Computed values

Compound  Symmetry  Functional  Shear modulus [GPa]  Young's modulus [GPa]
RbFe3Ni2As2  R-3m  DFT (r2SCAN)  37  94